Computed values

Crystal & Symmetry & System & Functional & Remark & Principal value of A(⁶⁹Ga) closest to zero [MHz] & ⁶⁹Ga A-tensor eigenvalue of intermediate magnitude [MHz] & Principal value of A(⁶⁹Ga) with the greatest magnitude [MHz] \\
\hline
alpha-GaN & - & F$_\text{N}$-Fe$_\text{Ga}$ complex, charge +1, spin 2, about Cs symmetry, nucleus: Ga with 4 N at 1.92 to 1.96 Å, 3.21 Å from the atom with the most spin, mean of 2 alike & HSE06 hybrid DFT & the isotropic part lacks core polarization & 11.8 & 12.6 & 15.6 \\
β-Ga$_{2}$O$_{3}$ & - & Be$_\text{Ga}$-V$_\text{O}$ complex, charge 0, spin 1/2, on the Ga site with 4 O at a mean 1.84 Å and the O site with 3 Ga at a mean 1.91 Å, about Cs symmetry, nucleus: Ga with 6 O at 1.93 to 2.12 Å, 3.08 Å from the atom with the most spin, mean of 2 alike & HSE06 hybrid DFT & this charge is never the stable one; the isotropic part lacks core polarization & 43.3 & 43.5 & 45.5 \\
zinc-blende GaP & F-43m & Cd$_\text{Ga}$-H$_\text{i}$ complex, charge -1, spin 1/2, about C3v symmetry, nucleus: Ga with 4 P at 2.33 to 2.37 Å, 7.75 Å from the atom with the most spin, mean of 3 alike & HSE06 hybrid DFT & this charge is never the stable one; the isotropic part lacks core polarization & 43.0 & 44.0 & 48.6 \\